{"compound": "Ca3La2N4", "space_group": "C2/m", "method": "DFT-r2SCAN", "shear modulus [GPa]": 30.4, "Young's modulus [GPa]": 77.0, "Poisson's ratio ν": 0.27, "calculated density [g/cm^3]": 4.43, "inverse volume compressibility [GPa]": 48.0, "universal anisotropy index (5G_V/GR + KV/KR − 6)": 2.5}
{"compound": "Sc4ZrAl5", "space_group": "P4/mmm", "method": "DFT-r2SCAN", "shear modulus [GPa]": 34.7, "Young's modulus [GPa]": 91.8, "Poisson's ratio ν": 0.32, "calculated density [g/cm^3]": 3.52, "inverse volume compressibility [GPa]": 86.4, "universal anisotropy index (5G_V/GR + KV/KR − 6)": 17}
{"compound": "Sc3TiRu4", "space_group": "P4/mmm", "method": "DFT-r2SCAN", "shear modulus [GPa]": 71.5, "Young's modulus [GPa]": 188, "Poisson's ratio ν": 0.31, "calculated density [g/cm^3]": 7.73, "inverse volume compressibility [GPa]": 168, "universal anisotropy index (5G_V/GR + KV/KR − 6)": 0.47}
{"compound": "Hf6IrSb2", "space_group": "P-62m", "method": "DFT-r2SCAN", "shear modulus [GPa]": 72.9, "Young's modulus [GPa]": 186, "Poisson's ratio ν": 0.27, "calculated density [g/cm^3]": 13.2, "inverse volume compressibility [GPa]": 137, "universal anisotropy index (5G_V/GR + KV/KR − 6)": 0.18}